{"compound": "aluminum vacancy located in the (10-10) 180° domain wall of wurtzite-structure AlN", "system": "IDB* (zigzag) domain wall, total defect charge q = -3, one per 93 Å² of wall area, no bowing or kinks during wall motion", "method": "r²SCAN+rVV10", "remark": "not checked against measurements; uncorrected for its images' field, which can attract the wall", "domain-wall step barrier through the defect, easier direction [eV]": 1.594, "ΔE‡ of the domain-wall step through the defect, harder direction [eV]": 2.591, "overall energy barrier for the domain wall to pass the defect, easier direction [eV]": 3.804, "Ea for domain-wall motion past the defect (overall, hard direction) [eV]": 3.970}
{"compound": "non-crystalline In–Ga–Zn oxide with [In]:[Ga]:[Zn] = 3:1:2", "system": "O atom (bonded to 2 In and 1 Zn at 1.88 to 2.10 Å), defect-free, melt-quenched sample 2", "method": "LAK on r²SCAN geometries", "remark": "such values missed their lab check; a learned potential made the glass", "NQCC C_Q for ¹⁷O [MHz]": 4.61}
{"compound": "gas-phase reaction BEt3 + NH3 → BEt2(NH2) + C2H6", "method": "transition-state theory on PBE0-D3(BJ)", "remark": "not checked against measurements; the barrier from the reactants' complex may be much higher", "log10 of the pseudo-first-order rate constant in s⁻¹ at 100 Pa of co-reactant and 200 °C": -6.5, "log10 of the pseudo-first-order rate constant in s⁻¹ at 100 Pa of co-reactant and 300 °C": -4.9, "log10 of the pseudo-first-order rate constant in s⁻¹ at 100 Pa of co-reactant and 400 °C": -3.8}
{"compound": "Si(100)-(2×1) with the dangling bond of every dimer atom saturated by one Cl", "system": "reacted Cl2 (split into 2 × Cl (on Si)), adsorption density 0.85 nm⁻²", "method": "r²SCAN on r²SCAN+rVV10 geometries", "remark": "other products may be lower", "vacuum level with the adsorbate relative to that of the adsorbate-free surface [eV]": -0.06}
{"compound": "4H-SiC(0001), with one H on each top Si atom, after adsorbing 1.0 O per nm²", "system": "reaction O(g) → O(surface), cell area 0.98 nm²", "method": "HSE06//r²SCAN+rVV10", "remark": "r2SCAN+rVV10 missed its lab check on metals; on the hexagonally stacked one of this polytype's two terraces", "mean differential reaction energy over the range from zero to this coverage [eV]": -6.04}
{"compound": "the gas-phase abstraction GeCl4 + CH3 → GeCl3 + CH3Cl", "method": "PBE0-D3(BJ)//ωB97X-D3(BJ)", "molar reaction enthalpy ΔrH at T = 298 K [kJ/mol]": 24.6}
{"compound": "cleavage of the P(NH2)–NH2 bond in gas-phase P(NH2)2", "method": "r²SCAN-D4//ωB97X-D3(BJ)", "remark": "not checked against measurements; a ground state's spin is unsure", "bond dissociation energy (BDE) at 0 K [eV]": 3.16}
{"compound": "2H-molybdenum disulfide", "space_group": "P63/mmc, no. 194", "system": "B_{S} defect, using elemental reference phases for the atomic chemical potentials", "method": "rev-vdW-DF2 with HSE06 band edges", "remark": "not checked against measurements", "defect formation enthalpy with the Fermi energy at midgap [eV]": 3.43, "favored charge state for the Fermi level at the gap center [e]": -1}
{"compound": "the product complex of the gas-phase reaction SiCl3(CH2CH2CH3) + Si(O)(OSiH3)3 → SiCl3(CH2CH2CH2) + Si(OH)(OSiH3)3", "system": "doublet; second reactant: a molecular model of a non-bridging oxygen, which is an Si-O radical; surface modeled: silica", "method": "r²SCAN-D4//ωB97X-D3(BJ)", "remark": "not checked against measurements", "enthalpy at 298 K with respect to the infinitely separated reactants [kJ/mol]": -114.9}
{"compound": "clean tungsten (110) surface", "system": "FC6H4NH2 adsorbed, supercell area of 1.13 nm²", "method": "transition-state theory on rev-vdW-DF2//r²SCAN+rVV10", "remark": "this method missed its lab check on desorption", "activation energy of non-dissociative desorption at 250 °C (Arrhenius) [eV]": 3.08, "log10[k_des,mol (s⁻¹)] at 150 °C": -17.0, "log10[k_des,mol (s⁻¹)] at 250 °C": -10.0, "log10[k_des,mol (s⁻¹)] at 350 °C": -5.3, "log10[k_des,mol (s⁻¹)] at 450 °C": -1.9}
{"compound": "gas-phase abstraction pathway from Ga(C2H5)3 + OH to Ga(C2H4)(C2H5)2 + H2O", "method": "ωB97X-D3(BJ)", "entropy of activation at 298 K and 1 bar (doublet pathway, from separated reactants) [J/(mol K)]": -153.0, "zero-point energy of the doublet transition state relative to the separated reactants [kJ/mol]": -0.7}
{"compound": "bare Ge(001)-2×1 surface", "system": "reaction BH3(g) → BH2* + H* (dissociative adsorption; BH2 goes to the Ge atom and H to the Si atom) at the two atoms of one dimer (bare Ge and bare Si), surface supercell of 2.56 nm²", "method": "RPBE//r²SCAN+rVV10", "remark": "not checked against measurements; other bonds change too", "energy of reaction, from isolated reactants to product [eV]": -1.30}
{"compound": "monoclinic P21/c HfO2 with 9.38% cation-site Mg doping and 4.69% of O sites vacant for charge compensation", "system": "no applied stress, one SQS realization with cell contents Hf29Mg3O61", "method": "DFT-PBEsol", "remark": "not checked against measurements", "relative energy (polar Pca2_1 phase = 0) [meV per formula unit]": -50.9}
{"compound": "interstitially incorporated Zn in amorphous ZrO2", "system": "EF = Eg/2 above the VBM", "method": "r²SCAN+rVV10 on r²SCAN geometries", "remark": "not checked against measurements; a learned potential made the glass", "thermodynamically stable charge state [e]": 2}
{"compound": "gaseous CF3C≡CH⁻", "system": "doublet, anion of: 3,3,3-trifluoropropyne", "method": "ωB97X-D3(BJ)", "remark": "the ion is at best metastable", "q_Hirshfeld(CH group) [e]": -0.35, "minimum q_Hirshfeld over C atoms not bonded to H [e]": -0.37, "most positive charge from Hirshfeld population analysis among carbon atoms carrying no hydrogen [e]": 0.14, "Hirshfeld charge on each F atom [e]": -0.14, "Hirshfeld spin population on the CH group": 0.54, "lowest Hirshfeld spin population on one C atom that bears no H": 0.09}
{"compound": "gas-phase dissociation GaF3(PMe3) → GaF3 + PMe3", "method": "PBE0-D3(BJ)//ωB97X-D3(BJ)", "remark": "not checked against measurements", "bond dissociation energy (BDE) at 0 K [eV]": 1.76}
{"compound": "the aqueous half-reaction [Pt(OH)4(H2O)2] + 2 e⁻ ⇌ [Pt(OH)4]²⁻ + 2 H2O", "method": "r²SCAN-D4/SMD//B3LYP-D4 with no outer waters and a literature proton hydration energy", "remark": "the same calculation in ωB97M-V/SMD missed its lab check; the method's mean absolute error on like measurements is 0.26 V", "standard electrode potential vs SHE [V]": 0.13}
{"compound": "amorphous InGaZnO4 of low density (4.75 g/cm³)", "system": "Ga atom (neighbours O at 1.83, 1.89 and 1.96 Å; H at 1.57 Å; nearest metal Ga at 3.00 Å; 1.57 Å from the defect) at an O vacancy holding two H (charge +2; as one H on metal and a hydroxyl; the missing O was bonded to 1 Ga and 2 Zn; nearest metals Ga at 1.8 Å, Zn at 2.5 Å, Zn at 2.8 Å, In at 3.1 Å and Ga at 3.7 Å)", "method": "HSE06 ΔSCF on r²SCAN geometries", "remark": "not checked against measurements; a learned potential made the glass; without the cell's charged background, about 0.2 eV higher per unit of positive charge", "Ga 2p core-level binding energy shift relative to the Ga average in the defect-free film [eV]": 1.27}
{"compound": "gas-phase dissociation TaCl4(OtBu)⁺ → TaCl4 + OtBu⁺ (rearranged)", "method": "ωB97M-V//ωB97X-D3(BJ)", "remark": "not checked against measurements", "energy of dissociation at 0 K [eV]": 0.46}
{"compound": "rutile TiO2 with 1 Ca for Ti and 2 interstitial H in 16 formula units", "system": "lowest arrangement found, stress-free, space group P1, the ideal rutile cell's axes a ≤ b", "method": "DFT-PBEsol", "remark": "the same calculation in r2SCAN+rVV10 missed its lab check; the rutile cell can't hold a distortion that may lower it; undoped rutile TiO2 comes out much too soft", "soft-mode wavenumber along a [cm-1]": 112, "soft-mode frequency ωs in the b direction [cm-1]": 105, "soft phonon frequency for polarization along c [cm-1]": 77, "fractional soft-mode contribution to ε_ion along a": 0.10, "soft-mode fraction of the ionic dielectric constant along b": 0.10, "fractional soft-mode contribution to ε_ion along c": 0.11}
{"compound": "Si (Fd-3m) with As on 3.12% of the Si sites (1.5×10²¹ cm⁻³)", "system": "periodic array of neutral dopants, at the undoped r2SCAN lattice, no spin-orbit coupling", "method": "LAK on r²SCAN geometries", "remark": "the same calculation in HSE06 missed its lab check", "optical effective mass of the undoped host in the rigid-band approximation at the same electron concentration [mₑ]": 0.388, "rigid-band unscreened plasma energy of the pristine host at equal electron density [eV]": 2.35}
{"compound": "a single Mo adatom on Mo(100)", "method": "DFT-PBEsol", "remark": "the same calculation in r2SCAN+rVV10 missed its lab check on barriers; probably depends on the cell's size", "adatom migration barrier for hopping in the most favorable direction [eV]": 1.992, "E_exch, barrier for swapping with a top-layer atom [eV]": 1.539}
{"compound": "XeF2 on the (0001) face of β-Si3N4 with surface densities of 6.0 nm⁻² F and 6.0 nm⁻² NH", "system": "coverage 0.67 per nm², reacted: split into Xe (unbound) and 2 × F (on Si), 2 Xe-F bonds opened", "method": "ωB97M-V//r²SCAN+rVV10", "remark": "not checked against measurements; other products may be lower", "adsorption energy with surface reaction, referenced to the gas-phase molecule (exothermic negative) [eV]": -0.52}
{"compound": "freestanding 1T-ZrS2 monolayer with one Ti adatom", "method": "dielectric-dependent range-separated hybrid r²SCAN", "remark": "such values missed their lab check", "E(2+/+) - E_VBM [eV]": 1.41, "E_CBM - E(2+/+) [eV]": 1.45, "position of the +2/+1 defect transition level relative to E_vac [eV]": -6.09, "E(+/0) - E_VBM [eV]": 2.02, "E_CBM - E(+/0) [eV]": 0.84, "position of the +1/0 defect transition level relative to E_vac [eV]": -5.49}
{"compound": "Al(N(CH3)2)2* + RuF5* → Al(N(CH3)2)2F* + RuF4* on the Al-terminated RuAl(100) surface", "method": "RPBE//rev-vdW-DF2", "remark": "this method puts whole depositions too far uphill", "reaction energy at infinite separation of the adsorbed species [eV]": -2.53}
{"compound": "the transition state of the gas-phase reaction RuCp2 + Si(NH2)4 → Ru(NH2)Cp + Si(NH2)3(cyclo[CHCHCHCHCH])", "system": "singlet path, step 2 of 2; second reactant: a molecular model of an amino group; surface modeled: silicon nitride", "method": "ωB97X-D3(BJ)", "remark": "another of the model's groups binds in the highest saddle, which may lie too low", "Ru–C distance (bond broken in the reaction) [Å]": 2.49, "ruthenium-carbon bond order from Mayer analysis for the bond that the reaction breaks": 0.19, "Si–N distance (bond broken in the reaction) [Å]": 2.81, "silicon-nitrogen bond order from Mayer analysis for the bond that the reaction breaks": 0.11, "Ru–N distance (bond formed in the reaction) [Å]": 2.10, "Mayer bond order of the Ru–N bond formed in the reaction": 0.67}
{"compound": "non-crystalline In–Ga–Zn oxide with [In]:[Ga]:[Zn] = 5:1:3", "system": "In atom (bonded to 6 O at 2.02 to 2.28 Å), defect-free, melt-quenched sample 1", "method": "r²SCAN with semicore states", "remark": "such values missed their lab check, which had only other elements; a learned potential made the glass; the sign means little, as η is near 1", "C_Q(¹¹⁵In) [MHz]": 160}
{"compound": "loss of the cyclo-CCHCHCHCH ligand from Rh(cyclo-CCHCHCHCH)(CO)2* to the Rh(111) surface, leaving Rh(CO)2*", "method": "rev-vdW-DF2", "remark": "this method missed its lab check; a ligand is bound by another atom than usual; the saddle has no imaginary mode on a rigid slab; the top lies below the separated reactants or products", "barrier height from the adsorbed reactant to the transition state [eV]": 0.71}
{"compound": "amorphous SiO2 with 4.1 OH per nm²", "system": "reaction [C2H3O2]* + HfCl4 → Cl* + [C2H3O2]HfCl3 at a full inhibitor layer of acetic acid (bound by AcOH + OH* → C2H3O2* + H2O; 3.4 per nm²), 1.45 nm² cell", "method": "optB88-vdW//r²SCAN+rVV10", "remark": "not checked against measurements; one patch of a glass that a learned potential made; the separated products may be too high; the slab has a lower form", "E(separated products) − E(separated reactants) [eV]": 0.15}
{"compound": "substrate-free (001) film of beta-Ga2O3 (C2/m) made up of 6 cationic layers", "system": "indices based on a 12.2 × 3.0 × 5.8 Å unit cell, 2×1 supercell, coverage of 2 HCl per 37 Å² on each side", "method": "r²SCAN+rVV10", "remark": "not checked against measurements", "average net cation charge from Bader analysis in cation layer 1 from the surface, mean of both surfaces [e]": 1.92, "average net cation charge from Bader analysis in cation layer 2 from the surface, mean of both surfaces [e]": 1.96, "average net cation charge from Bader analysis in cation layer 3 from the surface, mean of both surfaces [e]": 1.96}
{"compound": "SrSi2", "space_group": "P4332", "system": "r2SCAN structure", "method": "DFT-PBEsol", "remark": "it has a gap, or nearly one, in some functional, so may be no metal", "ballistic conductance per unit area across the (001) plane [×10¹⁵ S/m²]": 0.0861, "ballistic conductance per unit area across the (110) plane [×10¹⁵ S/m²]": 0.0885, "ballistic conductance per unit area across the (111) plane [×10¹⁵ S/m²]": 0.0917}
{"compound": "W on Ru's site in amorphous Ru50Zr50", "system": "mean over sites", "method": "PBEsol on r²SCAN geometries", "remark": "not checked against measurements; a learned potential made the glass", "E_sub with μ_W and μ_Ru set to the bulk elements [eV]": 1.25}